{"formula": "ZrPt2SSe5", "sg": "P3m1", "xc": "r²SCAN+rVV10", "remark": "doubtful: it includes the strain energy of another functional's geometry", "heat of formation [eV/atom]": -0.8}
{"formula": "manganese gallium germanide (Mn2GaGe)", "sg": "I4mm", "xc": "r2SCAN", "heat of formation [eV/atom]": 0.0}
{"formula": "Ti4MoS5Se5", "sg": "P3m1", "xc": "HSE06", "remark": "doubtful: it includes the strain energy of another functional's geometry", "heat of formation [eV/atom]": -1.2}
{"formula": "GeN3Cl", "sg": "P2_1/m", "xc": "r2SCAN", "remark": "doubtful: it relaxed to a cell whose proportions differ from the given one's by over 8%", "heat of formation [eV/atom]": 0.2}